DFT results

1. the reaction SiOC(CH3)(CHC(CH3)(O))* → acac* + Si* on Ir(111), acac: acetylacetonate: r2SCAN+rVV10//rev-vdW-DF2 (remark: the same calculation in rev-vdW-DF2 missed its lab check) forward barrier E<sub>a</sub>,fwd, referenced to the adsorbed reactant 0.79 eV
2. Si<sub>2</sub>ON<sub>2</sub> (space group Cmc2<sub>1</sub>), W at an interstitial site: HSE06 (remark: a lower state may be missing; a charge may not be stable; a further charge may be stable; the carriers may be the host's own; this method missed its lab check) lowest stable net charge -4 e
3. S in place of one Si atom 1.5 Å below the Si-terminated IrSi(011) surface, axes b < a < c, S relaxes off the site: rev-vdW-DF2 (remark: this method missed its lab check on pure metals) S_Si defect formation energy with chemical potentials from gas-phase H<sub>2</sub>S minus H<sub>2</sub> for S and the elemental solid for Si 1.31 eV
4. gas-phase reaction CH2CHNCH2 → CH2NH + C2H2: ωB97M-V//PBE0-D3(BJ) (remark: not checked against measurements) ΔH<sub>rxn</sub> at 298 K 154.6 kJ/mol
5. diffusion of the Si vacancy along the coincidence interface of Si-terminated CoSi2(111) with β-Si3N4(0001), matched at 4:1 surface cells, rotated by 0°, Si3N4 strained by -1.2% and -1.2%: r2SCAN (remark: this method missed its lab check; an idealized interface) [-101] migration barrier 1.42 eV, [1-21] migration barrier 1.42 eV, lowest activation energy for migration along the boundary minus that in the bulk -0.49 eV, migration barrier in the easiest direction minus the bulk's, plus the segregation energy -0.96 eV
6. α-GaN, substitutional Sb on the N site, charge +2, spin 1, about C1 symmetry, nucleus: N with 4 Ga at 1.91 to 1.98 Å, 3.17 Å from the atom with the most spin: PBEsol on HSE06 geometries (remark: the ground state is unsure) isotropic ¹⁴N hfcc 4.68 MHz, b(¹⁴N) in A∥ = a + 2b 2.34 MHz, C<sub>Q</sub>(¹⁴N) 0.69 MHz, spin density integrated over the atom's Voronoi cell 0.093 electrons
7. α-cristobalite SiO2(101) with 4.9 single silanols per nm², C atom (in C2H7O2Si; bonded to 3 H and Si; one of 2 alike) of the adsorbed product of the step O-SiMe2(NMe2)* + H2O2 → O-SiMe2(OOH)* + HNMe2 (earlier: SiMe2(NMe2)2 binds at O-H and loses NMe2 as HNMe2), coverage 0.61 per nm²: PBEsol ΔSCF on r2SCAN+rVV10 geometries (remark: not checked against measurements; the product may have lower forms) C 1s core-level shift with respect to C bound to 3 H and Si in gaseous bis(dimethylamino)dimethylsilane 0.40 eV
8. gas-phase DEA reaction ReOCl + e⁻ → ReO + Cl⁻: B2GP-PLYP-D3(BJ)//ωB97X-D3(BJ) (remark: not checked against measurements; a ground state's spin is unsure; lacks the spin-orbit correction) 0 K thermochemical threshold energy 1.16 eV